{"compound": "Hf4ScS8", "space_group": "R-3m", "method": "r²SCAN", "electrons per atom (filled shells, Sc 3d)": 1.8, "electrons per atom (filled shells, Hf 5d)": 2.8, "electrons per atom (filled shells, S 3p)": 4.6, "band centre from the Fermi level (filled shells, S 3p) [eV]": -4.51}
{"compound": "CdBaGe", "space_group": "P6_3/mmc", "method": "r²SCAN", "electrons per atom (filled shells, Ge 4p)": 4.2, "band centre from the Fermi level (filled shells, Ge 4p) [eV]": -1.76}
{"compound": "CrY2C2", "space_group": "C2/m", "method": "r²SCAN", "electrons per atom (filled shells, Y 4d)": 1.9, "electrons per atom (filled shells, Cr 3d)": 4.9, "band centre from the Fermi level (filled shells, Cr 3d) [eV]": -2.37, "electrons per atom (filled shells, C 2p)": 3.3, "band centre from the Fermi level (filled shells, C 2p) [eV]": -2.76}
{"compound": "Ga4IrRh3La2", "space_group": "P-4m2", "method": "r²SCAN", "electrons per atom (filled shells, Ir 5d)": 8.0, "band centre from the Fermi level (filled shells, Ir 5d) [eV]": -2.72, "electrons per atom (filled shells, Ga 4s)": 1.1, "band centre from the Fermi level (filled shells, Ga 4s) [eV]": -7.00, "electrons per atom (filled shells, Ga 4p)": 2.1, "band centre from the Fermi level (filled shells, Ga 4p) [eV]": -2.91}
{"compound": "Ni2Pd5Cu", "space_group": "I4/mmm", "method": "r²SCAN", "electrons per atom (filled shells, Ni 3d)": 8.7, "band centre from the Fermi level (filled shells, Ni 3d) [eV]": -2.06, "electrons per atom (filled shells, Pd 4d)": 9.4, "band centre from the Fermi level (filled shells, Pd 4d) [eV]": -2.74, "electrons per atom (filled shells, Cu 3d)": 9.8, "band centre from the Fermi level (filled shells, Cu 3d) [eV]": -2.09}
{"compound": "KNi3AlSi3O12H2", "space_group": "P1", "method": "r2SCAN+U", "electrons per atom (filled shells, H 1s)": 0.3, "band centre from the valence band top (filled shells, H 1s) [eV]": -6.88, "electrons per atom (filled shells, Si 3p)": 0.9, "band centre from the valence band top (filled shells, Si 3p) [eV]": -6.03, "electrons per atom (filled shells, O 2p)": 5.2, "band centre from the valence band top (filled shells, O 2p) [eV]": -4.05}
{"compound": "ZrSrSi3O9", "space_group": "P-6c2", "method": "r²SCAN", "electrons per atom (filled shells, Zr 4d)": 1.7, "band centre from the valence band top (filled shells, Zr 4d) [eV]": -3.24, "electrons per atom (filled shells, Si 3p)": 0.9, "band centre from the valence band top (filled shells, Si 3p) [eV]": -4.20, "electrons per atom (filled shells, O 2p)": 5.1, "band centre from the valence band top (filled shells, O 2p) [eV]": -2.43}
{"compound": "Pd2DyGe", "space_group": "Pnma", "method": "r²SCAN", "electrons per atom (filled shells, Ge 4p)": 3.0, "band centre from the Fermi level (filled shells, Ge 4p) [eV]": -3.56}
{"compound": "Rh2BaB2", "space_group": "I4/mmm", "method": "r²SCAN", "electrons per atom (filled shells, Ba 5p)": 6.0, "band centre from the Fermi level (filled shells, Ba 5p) [eV]": -13.76, "electrons per atom (filled shells, Rh 4d)": 8.2, "band centre from the Fermi level (filled shells, Rh 4d) [eV]": -3.51, "electrons per atom (filled shells, B 2p)": 2.5, "band centre from the Fermi level (filled shells, B 2p) [eV]": -3.59}
{"compound": "Zn3Ru2Ca", "space_group": "P6/mmm", "method": "r²SCAN", "electrons per atom (filled shells, Ru 4d)": 8.0, "band centre from the Fermi level (filled shells, Ru 4d) [eV]": -1.81, "electrons per atom (filled shells, Zn 3d)": 10, "band centre from the Fermi level (filled shells, Zn 3d) [eV]": -7.14}
{"compound": "Ca2Ba2P2Se", "space_group": "I4/mmm", "method": "r2SCAN+rVV10", "electrons per atom (filled shells, Ba 5p)": 6.0, "band centre from the valence band top (filled shells, Ba 5p) [eV]": -13.76, "electrons per atom (filled shells, P 3p)": 4.9, "band centre from the valence band top (filled shells, P 3p) [eV]": -1.00, "electrons per atom (filled shells, Se 4p)": 5.4, "band centre from the valence band top (filled shells, Se 4p) [eV]": -3.63}
{"compound": "Zn3AsBr3", "space_group": "Pm", "method": "r2SCAN+rVV10", "electrons per atom (filled shells, Zn 3d)": 10, "band centre from the valence band top (filled shells, Zn 3d) [eV]": -6.91, "electrons per atom (filled shells, As 4s)": 1.8, "band centre from the valence band top (filled shells, As 4s) [eV]": -10.55, "electrons per atom (filled shells, As 4p)": 4.7, "band centre from the valence band top (filled shells, As 4p) [eV]": -2.04}
{"compound": "UNa4Se5", "space_group": "I4/m", "method": "r2SCAN+rVV10", "electrons per atom (filled shells, U 6d)": 2.9, "electrons per atom (filled shells, U 5f)": 2.8, "band centre from the valence band top (filled shells, U 5f) [eV]": -1.05, "electrons per atom (filled shells, Se 4p)": 4.7, "band centre from the valence band top (filled shells, Se 4p) [eV]": -1.53}
{"compound": "Zn2Au4ScY", "space_group": "R-3m", "method": "r²SCAN", "electrons per atom (filled shells, Zn 3d)": 10, "band centre from the Fermi level (filled shells, Zn 3d) [eV]": -7.56}
{"compound": "TlCsGe2F6", "space_group": "C2/c", "method": "r²SCAN", "electrons per atom (filled shells, Cs 5p)": 6.0, "band centre from the valence band top (filled shells, Cs 5p) [eV]": -6.67, "electrons per atom (filled shells, Tl 6s)": 1.9, "band centre from the valence band top (filled shells, Tl 6s) [eV]": -3.16, "electrons per atom (filled shells, Tl 6p)": 0.4, "band centre from the valence band top (filled shells, Tl 6p) [eV]": -3.95}
{"compound": "gold(III) oxide", "space_group": "Fdd2", "method": "r²SCAN", "electrons per atom (filled shells, Au 5d)": 8.8, "band centre from the valence band top (filled shells, Au 5d) [eV]": -3.76, "electrons per atom (filled shells, O 2p)": 4.9, "band centre from the valence band top (filled shells, O 2p) [eV]": -3.59}